Calculated properties

Calculations on an O atom (in O2; bonded to O) of reacted O3 (split into O (on N) and O2 (on Si)) on a-Si3N4 with 4.3 F/nm² and 4.3 NH/nm² (adsorbed at an areal density of 0.86/nm²) with r²SCAN ΔSCF on r²SCAN+rVV10 geometries (remark: not checked against measurements; one small patch, and a learned potential made the glass; the surface is metastable, as it has a lower form; other products may be lower) yield an initial-state part of the O 1s shift (relative to O bonded to 2 O in gaseous O3) of -7.01 eV.
Calculations on an O atom (bonded to 2 Si at 1.61 to 1.62 Å with an angle of 150°; 2.3 Å from the defect's centre; 6.5 Å into the amorphous SiO2 from the other interface) at an O vacancy (charge +1; spin moment 1 μB; 5.9 Å into the amorphous SiO2 from the interface) in a stack of amorphous Al2O3 on amorphous SiO2 with PBEsol ΔSCF on HSE06 geometries (remark: atoms' shifts narrowly missed their lab check; one small model of the interface; includes this model's interface dipole) yield an O 1s core-level shift in the initial-state approximation, relative to the average for atoms inside the amorphous Al2O3 in the absence of the defect of 0.96 eV and a ΔBE(O 1s), final-state component, w.r.t. avg. BE inside defect-free a-Al2O3 of 0.43 eV.
With r²SCAN ΔSCF on r²SCAN+rVV10 geometries, we obtain for an O atom (bonded to H and C) of intact adsorbed EtCOOH on clean (100) surface of germanium with p(2×2) ordering of buckled dimers (adsorbed at an areal density of 0.78/nm²) (remark: not checked against measurements) an initial-state part of the O 1s shift (relative to O bonded to H and C in gaseous EtCOOH) of 1.40 eV.
Calculations on an O atom (bonded to Mo; accepting an H bond from O; one of 2 alike) of intact adsorbed MoO2Cl2 on hydroxyl-terminated MgO(111) with 13.1 bridging OH groups per square nanometer (adsorbed at an areal density of 1.09/nm²) with r²SCAN ΔSCF on r²SCAN+rVV10 geometries (remark: not checked against measurements; a bond of the surface opens) yield an initial-state component of the O 1s binding energy shift with respect to O bound to Mo in gaseous MoO2Cl2 of -2.80 eV.
Calculations on an O atom (bonded to O, and to O of the surface) of intact adsorbed O3 on clean (001) face of HfO2 in the monoclinic phase (adsorbed at an areal density of 0.95/nm²) with r²SCAN ΔSCF on r²SCAN+rVV10 geometries (remark: its lab check passed, but had no case like this; the surface is metastable, as it has a lower form; at best metastable, as a reacted form is lower; a bond of the surface opens) yield an O 1s CLS in the initial-state approximation, relative to the substrate peak of 4.16 eV.
Calculations on a surface O atom (bonded to 2 La, and to Ta of the adsorbate; 0.2 Å below the adsorbate-free surface's top heavy atom) beside the adsorbed product of the step O-Ta(NtBu)(NEt2)2* + H2O → O-Ta(NtBu)(NEt2)(OH)* + HNEt2 (earlier: Ta(NtBu)(NEt2)3 binds at O-H and loses NEt2 as HNEt2) on hydroxylated hexagonal La2O3(0001), with 10.0 OH per nm² (coverage 0.83 per nm²) with r²SCAN ΔSCF on r²SCAN+rVV10 geometries (remark: its lab check passed, but had no case like this; one of several forms of this termination; the surface is metastable, as it has a lower form; the substrate's O line converged slowly; the product may have lower forms) yield an O 1s CLS in the initial-state approximation, relative to the substrate peak of 0.68 eV.